Computed values

Calculations on HfNi4Au in F-43m with N12 yield a density of states within about 0.4 eV of the Fermi level of 0.727 states/eV per atom.

With HSE06, we obtain for neutral antisite scandium on the lanthanum sublattice (site 2 of 2) in La$_3$Y$_{12}$Sc in P4/mmm, #123 (supercell of 32 atoms) a density of states within about 0.4 eV of the Fermi level of 1.393 states/eV per atom.

Calculations on Mn substituting for Cu in ZrCuSi in Pnma (1 in 8) with TASK yield a density of states within about 0.4 eV of the Fermi level of 0.422 states/eV per atom.

With PBEsol+D3(BJ), we obtain for Mg5Au3 in I4/mcm a density of states within about 0.4 eV of the Fermi level of 0.263 states/eV per atom.